DFT results

Calculations on a cluster of 4 Al atoms on the bare TiC(100) surface (lowest form found, unreacted with the surface) with GGA-PBEsol (remark: the same calculation in r2SCAN+rVV10 missed its lab check) yield a binding energy per atom against isolated adatoms (positive if bound) of 0.90 eV, an energy to detach one atom as an isolated adatom of 2.09 eV, an energy per atom relative to the bulk metal of 0.00 eV, a binding energy per atom against free atoms (positive if bound) of 3.81 eV and an energy to split into adsorbed clusters of 2 and 2 atoms of 2.69 eV.

Calculations on a single W adatom on the Cu(111) surface alloy with 25 at.% Sn in the outermost layer with GGA-PBEsol (remark: not checked against measurements; the adatom is metastable, as it's lower once it enters or rearranges the surface; functionals disagree on its spin; the added element's arrangement is assumed) yield a hopping diffusion barrier in the easiest direction of 0.626 eV and a barrier for exchange with a surface atom of 1.016 eV.

Calculations on an O vacancy (charge 0; 0.5 Å into the amorphous In3GaZn2O8 from the interface; nearest its centre are Ga at 1.4 Å, Zn at 1.6 Å and Hf at 2.1 Å) in a stack of a-HfO2 on a-In3GaZn2O8 with PBEsol on HSE06 geometries (remark: atoms' shifts narrowly missed their lab check; one small model of the interface) yield an initial-state Zn 2p binding-energy shift caused by the defect (one atom 3.7 Å from the defect's centre) of 0.03 eV, an initial-state O 1s binding-energy shift caused by the defect (one atom 3.7 Å from the defect's centre) of 0.00 eV, an initial-state Hf 4f binding-energy shift caused by the defect (one atom 3.7 Å from the defect's centre) of -0.01 eV, an initial-state Hf 4f binding-energy shift caused by the defect (one atom 3.9 Å from the defect's centre) of 0.00 eV and an initial-state O 1s binding-energy shift caused by the defect (one atom 3.9 Å from the defect's centre) of -0.05 eV.

With r2SCAN+rVV10, we obtain for RuCp2 adsorbed on GaN(10-10), with one F on each top Ga and one H on each top N (coverage 1.01 per nm², intact) (remark: the gap nearly closes, so it's sensitive to the cell and method) a deformation energy of the surface of 0.01 eV, a deformation energy of the adsorbate of 0.01 eV, an interaction energy of the deformed adsorbate and surface of -0.64 eV and a nonlocal dispersion term of the adsorption energy of -0.48 eV.

Calculations on V_O defect in the interface region of a-HfO2 on a-SiO2 (0.6 Å into the amorphous HfO2 from interface 2, total charge 0, reaction: the O vacancy + H2 → 2 H on its cations) with r2SCAN + harmonic transition-state theory (remark: one path at one site in one model; only H's modes are counted, with one too many at the saddle; no tunnelling; not checked against measurements) yield a kinetic isotope effect on the forward rate, hydrogen over deuterium (at 125 °C) of 0.9, a kinetic isotope effect on the forward rate, hydrogen over deuterium (at 400 °C) of 1.0, a kinetic isotope effect on the reverse rate, hydrogen over deuterium (at 125 °C) of 0.7 and a kinetic isotope effect on the reverse rate, hydrogen over deuterium (at 400 °C) of 0.8.

With r2SCAN+rVV10//rev-vdW-DF2, we obtain for the reaction Ir(hfac)(CO)2* → Ir(hfac)(CO)* + CO* on Ir(100) (hfac: hexafluoroacetylacetonate) (remark: the same calculation in rev-vdW-DF2 missed its lab check; the barrier may be too low, as DFT didn't follow the whole path; it probably has a faster way to split) an activation barrier from the adsorbed reactant of 0.11 eV and an energy of the transition state relative to the gas-phase reactant of -4.13 eV.

Calculations on an N atom (bonded to 2 C and Hf, and to In of the surface; one of 2 alike) of intact adsorbed Hf(NMe2)4 on bare InP(110) (coverage 0.68 per nm²) with HSE06 ΔSCF on r2SCAN+rVV10 geometries (remark: its lab check passed, but had no case like this) yield a core-level N 1s binding energy (from the vacuum level of the adsorbate-free surface, calibrated to one measured line) of 403.41 eV.

Calculations on a C atom (bonded to 3 H and C; one of 8 alike) of intact adsorbed Hf(OiPr)4 on non-crystalline Al2O3 carrying 7.2 OH per nm² of surface (coverage 0.45 per nm²) with HSE06 ΔSCF on r2SCAN+rVV10 geometries (remark: not checked against measurements; one small patch, and a learned potential made the glass; the surface is metastable, as it has a lower form) yield a core-level C 1s binding-energy shift (relative to C bonded to 3 H and C in gaseous Hf(OiPr)4) of -0.72 eV.

With DD-PBE0 on HSE06 geometries, we obtain for the Te_{As}–O_{As} center in zinc-blende GaAs (charge +1, spin 1/2, about C1 symmetry, nucleus: Ga with 3 As at 2.46 Å, with the most spin) (remark: this charge is never the stable one; the isotropic part lacks core polarization) an isotropic ⁶⁹Ga hyperfine coupling a of 1370 MHz and an axial ⁶⁹Ga hyperfine coupling b (A∥ = a + 2b) of 65.2 MHz.

Calculations on a surface N atom (bonded to 2 H and Si, and to Ni of the adsorbate; 0.1 Å below the adsorbate-free surface's top heavy atom; one of 2 alike) beside the adsorbed product of the step N-H* + NiCp2 → N-Ni(C5H5)* + CpH on Si3N4(0001) (β phase, NH2: 6.0 nm⁻², NH: 6.0 nm⁻²) (coverage 0.67 per nm²) with HSE06 ΔSCF on r2SCAN+rVV10 geometries (remark: its lab check passed, but had no case like this; the product may have lower forms) yield a core-level N 1s binding energy (from the vacuum level of the adsorbate-free surface, calibrated to one measured line) of 402.63 eV and a core-level N 1s binding-energy shift (relative to the substrate's own line) of 2.20 eV.

With LAK on r2SCAN geometries, we obtain for an In atom (bonded to 5 O; 3.16 Å from the defect) at interstitial H (charge +1; as a hydroxyl; nearest metals Zn at 2.5 Å, Zn at 2.5 Å, Ga at 2.5 Å, In at 2.7 Å and In at 3.2 Å) in amorphous In-Ga-Zn oxide (In:Ga:Zn = 2:1:2) (remark: such values missed their lab check, which had only other elements; a learned potential made the glass) a quadrupole coupling C_Q of ¹¹⁵In of -257 MHz.

With LAK on r2SCAN geometries, we obtain for a Ga atom (bonded to 4 O at 1.78 to 1.86 Å) in amorphous Ga2O3 (a-Ga2O3) (defect-free, quenched sample 5) (remark: such values missed their lab check; a learned potential made the glass) a quadrupole coupling C_Q of ⁷¹Ga of -13.7 MHz.

With RPBE-D3(0) on r2SCAN+rVV10 geometries, we obtain for one S atom on free-standing graphene with a single C vacancy whose 3 rim atoms are replaced by N (at the transition state for passing through) (remark: bonds of the sheet break open) a net spin moment of 0.91 μB.

Calculations on halite-structure MgO with 2 Ge and 2 vacancies on the Mg sublattice per 16 formula units (lowest arrangement found, stress-free, space group P4mm, pseudocubic axes a ≤ b ≤ c) with r2SCAN+rVV10 (remark: not checked against measurements; functionals disagree on whether it's polar; the cell is polar, so this may be a frozen ferroelectric's response; includes local shifts around the defects) yield an ionic polarization from formal charges of 1.8 μC/cm².

Calculations on an O atom (bonded to 1 In and 2 Ga at 1.85 to 2.11 Å) in amorphous phase of In-Ga-Zn-O with 1:2:1 cation stoichiometry (defect-free, quenched sample 8) with r2SCAN with semicore states (remark: such values missed their lab check; a learned potential made the glass) yield a quadrupole coupling C_Q of ¹⁷O of 4.95 MHz.

Calculations on N on O's site next to Sc on Hf's site in HfZrO4 (Pc) (an ordered alloy, in its lowest form at each charge) with DD-r2SCAN (remark: not checked against measurements) yield a lowest principal value of the elastic dipole (positive if it expands the crystal) (charge +2, Fermi level at the valence band top) of -1.5 eV, a middle principal value of the elastic dipole (positive if it expands the crystal) (charge +2, Fermi level at the valence band top) of 5.8 eV and a highest principal value of the elastic dipole (positive if it expands the crystal) (charge +2, Fermi level at the valence band top) of 11.5 eV.

Calculations on an O atom (bonded to 1 In and 2 Ga; 3.64 Å from the defect) at interstitial H (charge +1; as a hydroxyl; nearest metals Ga at 2.4 Å, In at 2.6 Å, Ga at 3.1 Å, Ga at 3.2 Å and In at 3.2 Å) in amorphous In-Ga oxide (In:Ga = 1:2) with HSE06 on r2SCAN geometries (remark: such values missed their lab check; a learned potential made the glass; includes a lasting rearrangement of the glass) yield a quadrupole coupling C_Q of ¹⁷O of 5.23 MHz.

With GGA-PBEsol, we obtain for HfO2 (Pbcn, SG 60) with scandium at 6.25% of cation sites, charge neutrality being kept by oxygen vacancies at 1.56% of oxygen sites (clamped to the polar phase's (001) plane at -1% biaxial strain, in its own lowest orientation, one quasi-random Hf30Sc2O63 cell) (remark: not checked against measurements) an energy relative to the polar Pca21 film of 69.9 meV per formula unit.

With LAK with a full core hole on r2SCAN geometries, we obtain for an O atom (of a hydroxyl; neighbours Ga at 1.88 Å (which has 4 O), Zn at 1.98 Å (4 O), Zn at 2.24 Å (5 O); H at 1.003 Å; 1.0 Å from the defect) at interstitial H (charge +1; as a hydroxyl; nearest metals Ga at 2.4 Å, Zn at 2.5 Å, Zn at 2.5 Å, Zn at 2.6 Å and Zn at 2.8 Å) in amorphous Ga-Zn oxide (Ga:Zn = 1:2) (1 eV broadening, energy scale calibrated to ZnO's measured peak) (remark: not checked against measurements; a learned potential made the glass; includes a lasting rearrangement of the glass) a peak cross-section of the O K-edge absorption (1st of 2 peaks) of 1.15 Mb and a peak cross-section of the O K-edge absorption (2nd of 2 peaks) of 1.79 Mb.

Calculations on WBr5 + SiH2Cl2 → W(SiHCl2)Br4 + HBr (silylation, gas phase) with PBE0-D3(BJ)//ωB97X-D3(BJ) (remark: not checked against measurements; strong spin-orbit coupling is left out) yield an activation enthalpy at 298 K (from separated reactants, doublet path) of 90.7 kJ/mol.

Calculations on the reaction of HCl with TiF3–OTi(OH)3 (model compound for TiO2) that cleaves the Ti–O linkage in aqueous solution (3 further explicit waters, etchant at 1 mol/L, its parts already together, a path on which the metal first binds the new group) with r2SCAN-D4/SMD//B3LYP-D4 (remark: this method missed its lab check; the change with temperature is unreliable; the metal has fewer neighbors than in many solids, so may react far more easily than its film; the metal may hold too few waters; ωB97M-V's barriers on metals are below measured ones; forms with a further bridge, which can be much lower, were left out) yield a log10 of the Eyring rate per bond in s⁻¹ (80 °C, 1 mol/L of preassociated etchant) of 4.2.

With r2SCAN ΔSCF on r2SCAN+rVV10 geometries, we obtain for a surface Zn atom (bonded to 4 O, and to O of the adsorbate; 1.1 Å below the adsorbate-free surface's top heavy atom) beside the adsorbed product of the step OH* + H2O2 → OOH* + H2O on ZnO(0001) (wurtzite, hydroxylated, 5.6 bridging OH/nm²) (coverage 0.92 per nm²) (remark: the slab has an unscreened polarization field; the slab's own field lowers the top's lines by roughly 0.2 eV against the substrate's; its calibration, in a metal, may not carry over; the product may have lower forms) a core-level Zn 2p3/2 binding energy (from the vacuum level of the adsorbate-free surface, calibrated to one measured line) of 1024.35 eV.

With rev-vdW-DF2, we obtain for CH3CH2OH(ads) → CH3CH2O(ads) + H(ads) on Me-amd-precovered (3.1 nm⁻²) Ru(0001) (1.59 nm² cell, Me-amd: N,N'-dimethylacetamidinate) (remark: not checked against measurements) a reaction energy (each species adsorbed separately) of -0.21 eV.

With GGA-PBEsol, we obtain for the solute Ru on the (110) surface of W (Im-3m) (unreconstructed, with the step along [1-11], on the vicinal (5 4 -1) surface with terraces 11.6 Å wide, one Ru per 8.2 Å of step, relative to Ru in place of a top-layer W atom in the terrace's middle) (remark: not checked against measurements) a site energy (in place of a step-edge W atom) of -0.36 eV, a site energy (in place of a top-layer W atom at the step's foot) of 0.40 eV, a site energy (attached to the step as an adatom, with the extra W atom at the bulk's energy) of 0.07 eV and a site energy (as an adatom on the terrace, with the extra W atom at the bulk's energy) of 0.37 eV.

Calculations on an O atom (bonded to 3 In; 3.23 Å from the defect) at an O vacancy (charge 0; the missing O was bonded to 4 In; nearest metals In at 1.6 Å, In at 1.9 Å, In at 2.0 Å, In at 2.7 Å and In at 3.6 Å) in amorphous phase of In-Ga-Zn-O with 4:1:1 cation stoichiometry with r²SCAN (remark: not checked against measurements; a learned potential made the glass; with the core hole its sign may differ) yield an initial-state O 1s binding-energy shift (relative to its element's mean in the defect-free film) of 0.23 eV and an initial-state O 1s binding-energy shift (relative to the same atom without the defect) of 0.11 eV.

Calculations on the reaction CH2CHCH* + O* → CH2CCH* + OH* on Rh(100) with harmonic transition-state theory on RPBE//rev-vdW-DF2 yield a log10 of the forward rate constant in s⁻¹ (200 °C, per site at unit coverages) of 1.1, a log10 of the forward rate constant in s⁻¹ (300 °C, per site at unit coverages) of 3.2, a log10 of the forward rate constant in s⁻¹ (400 °C, per site at unit coverages) of 4.6 and a log10 of the backward rate constant in s⁻¹ (300 °C, per site at unit coverages) of -0.7.

With r2SCAN-D4//ωB97X-D3(BJ), we obtain for the reactant complex of the gas-phase ligand exchange Ti(N(CH3)2)3Cp + Al(CH3)3 → Ti(N(CH3)2)2(CH3)Cp + Al(N(CH3)2)(CH3)2 (singlet) (remark: not checked against measurements) an enthalpy at 298 K relative to the separated reactants of -82.3 kJ/mol.

With r2SCAN+rVV10, we obtain for N2 on C-type (bixbyite) In2O3(111) after fluorination to 3.4 bridging F per square nanometre (coverage 0.56 per nm², intact) (remark: not checked against measurements) an adsorption energy (negative if bound) of -0.27 eV.

Calculations on Cl hopping along the coincidence-site interface of Cu(111) with Si-terminated cubic 3C-SiC(111) (matched at 13:9 surface cells, rotated by 13.9°, SiC strained by -1.4% and -1.4%) with GGA-PBEsol (remark: the same calculation in r2SCAN missed its lab check; an idealized interface) yield a migration barrier of the pair of substitutional Cl and a vacancy on Cu sites (along [-101]) of 2.30 eV, a migration barrier of the pair of substitutional Cl and a vacancy on Cu sites (along [1-21]) of 2.30 eV, a migration barrier of the Cl interstitial or interstitialcy (along [-101]) of 1.16 eV and a migration barrier of the Cl interstitial or interstitialcy (along [1-21]) of 1.16 eV.

With ωB97M-V/SMD//B3LYP-D4, we obtain for the first transition state of the OH⁻ (with N(CH3)4⁺) cleavage of the Ge-Si bond in Ge(SiH3)2(OH)-SiH3, a cluster model of SiGe, in water (3 further explicit waters, etchant at 1 mol/L, its parts already together, associative path; at this point: Ge-O forms and H transfer) a Ge-Si Wiberg bond order (bond to the leaving group) of 0.96, an intrinsic atomic orbital charge on the central Ge of 0.33 e, an intrinsic atomic orbital charge on the leaving Si of 0.43 e and a Ge-O Wiberg bond order (forming bond) of 0.09.

Calculations on an excess bromine atom in a-W2N (mean over cells, most stable site half filled in equilibrium with ideal Br2 gas) with PBEsol on rescaled r2SCAN geometries (remark: not checked against measurements; the glass itself settled at a site, which makes this unsure; a most stable site has a host atom moved to another place, and a lower one may have been missed; a site's energy may be too low, if the glass itself settled; a learned potential made the glass) yield a log10 of the gas pressure in bar (25 °C) of 32.8, a log10 of the gas pressure in bar (100 °C) of 28.1 and a log10 of the gas pressure in bar (400 °C) of 19.7.

Calculations on the displacement of 2 H2O from aqueous [Fe(H2O)6]³⁺ by one C7H4O3²⁻ ion to form [Fe(C7H4O3)(H2O)4]⁺ (ligand, in any protonation state: salicylate) with LC-ωPBE-D3(BJ)/SMD//B3LYP-D4 with no outer waters (remark: the same calculation in ωB97M-V/SMD missed its lab check; the method's mean absolute error on like measurements is 10.4 log units) yield a log10 of the binding constant at 25 °C of 39.7.